Computed values

Re2SSeTe2, sheet by MVS -> ionization potential 5.6 eV
monoclinic Pt3SeS5 [Cm, #8], 2D sheet, 1 ML by N12-SX (remark: doubtful) -> ionization potential 6.6 eV
Tl5BiTe4, film with its surfaces parallel to the (110) planes, roughly 9 angstroms thick, using the ordered phase's crystallographic axes, outermost thallium atoms replaced by rubidium by r²SCAN -> ionization potential 3.9 eV
monoclinic InGaTe3 [C2, #5], (100) surface, 12.8 Å thin film by MS1 -> ionization potential 4.8 eV
HfSnPtSe6, Pb substituting for Sn in a sheet, 1 in 4 by PBEsol -> ionization potential 5.7 eV
In3AlAs4 [P3m1], (11-20) surface, 10.5 Å film by r2SCAN+rVV10 -> ionization potential 5.3 eV
orthorhombic Ga5NP4 [Imm2, #44], (100) surface, 5.6 Å thin film by PBEsol -> ionization potential 5.3 eV
tetragonal TaAsO5 [P4/n, #85], (100) surface, 16.6 Å thin film by OFR2 -> ionization potential 7.5 eV
monoclinic AuPS2 [Pm, #6], 2D sheet, 2 layers thick by rev-vdW-DF2 (remark: doubtful) -> ionization potential 4.9 eV
monoclinic MgY2Te4 [C2/m, #12], (010) surface, 10.6 Å thin film by PBEsol -> ionization potential 5.1 eV
trigonal RbGeSbBr6 [P312, #149], (11-20) surface, 3.6 Å thin film by HSE06 -> ionization potential 6.5 eV
monoclinic InGa2PSb2 [Cm, #8], (010) surface, 4.2 Å thin film by LDA -> ionization potential 5.1 eV
monoclinic IrSnS4 [P2/m, #10], 2D sheet, 2 layers thick by rVV10 -> ionization potential 5.8 eV
orthorhombic CaSn2S5 [Pmmn, #59], 2D sheet, 3 layers thick by LDA -> ionization potential 6.4 eV
monoclinic BaAgSbSe3 [P2_1/m, #11], (010) surface, 10.6 Å thin film by r²SCAN -> ionization potential 4.4 eV
orthorhombic ScIn2N3 [Immm, #71], (010) surface, 11.6 Å thin film by r2SCAN+rVV10+SOC -> ionization potential 4.3 eV
CsYbI3 [Pnma], (100) surface, 8.6 Å film by r²SCAN (remark: doubtful) -> ionization potential 3.4 eV
hexagonal SrAuAs [P-6m2, #187], (11-20) surface, 4.4 Å thin film by N12-SX (remark: doubtful: this k-mesh is coarse for a metal) -> ionization potential 3.5 eV
rhombohedral HfSHBr [R3m, #160], 2D sheet, 2 layers thick by MS1 (remark: doubtful) -> ionization potential 6.9 eV
Zr2TiSe6, 2D sheet by HSE06 -> ionization potential 6.0 eV
monoclinic Y2NiF8 [C2/m, #12], (110) surface, 16.5 Å thin film by HSE03 -> ionization potential 7.6 eV
rhombohedral In4AlAs3Sb2 [R3m, #160], (11-20) surface, 8.7 Å thin film by r²SCAN -> ionization potential 5.1 eV
orthorhombic Ca2CdO3 [Immm, #71], (001) surface, 5.0 Å thin film by HSE06 -> ionization potential 3.5 eV
SiC, P substituting for Si in a sheet, 6.25% P by r²SCAN -> ionization potential 3.2 eV
hexagonal ordered In1.5Al0.5O3 [P-6m2, #187], (11-20) surface, 5.1 Å thin film by PBEsol -> ionization potential 5.9 eV
AsP3 [Pm], sheet, 3 layers by r²SCAN (remark: doubtful) -> ionization potential 5.1 eV
YHBrI [P63mc], sheet, 2 layers by HSE06+D3 (remark: doubtful) -> ionization potential 6.5 eV
orthorhombic Ca2CdSbBi [Cmc2_1, #36], (100) surface, 7.0 Å thin film by r²SCAN -> ionization potential 4.2 eV
monoclinic BaAg2SiSe2Te2 [C2, #5], (100) surface, 11.0 Å thin film by HISS (remark: doubtful: the cells may differ in a second way, such as a distortion that only some of them made, so their differences needn't come from the stated change) -> ionization potential 5.9 eV
rhombohedral InAl4P3Sb2 [R3m, #160], (11-20) surface, 6.2 Å thin film by WC -> ionization potential 5.0 eV
orthorhombic HgZn4S3Se2 [Imm2, #44], (100) surface, 3.9 Å thin film by HSE06 -> ionization potential 6.3 eV
Li6S2Se [I4/mmm], (101) surface, 7.9 Å film by r²SCAN -> ionization potential 5.3 eV